Simulation summary

According to B3LYP-D4/C-PCM with no outer waters, aqueous [Mn(CH2N5)2(H2O)4] (octahedral, sextet, ligand bound by 2 ring N; ligand, in any protonation state: 5-aminotetrazolate) has a shortest bond length from Mn to the ligand's ring N of 2.194 Å, a longest bond length from Mn to the ligand's ring N of 2.204 Å, a shortest bond length from Mn to water of 2.239 Å and a longest bond length from Mn to water of 2.294 Å.